Q: What does rev-vdW-DF2 give for the reaction RhO(EtCp)* → RhO* + (EtCp)* on Rh(100) (remark: further bonds break past the saddle)?
A: The Rh-C distance in the transition state (breaking bond) is 3.73 Å, the magnitude of the transition state's imaginary frequency (rigid slab) is 8 cm-1, the net Bader charge on the adsorbate in the transition state is -0.70 e and the zero-point correction to the forward barrier is 0.02 eV.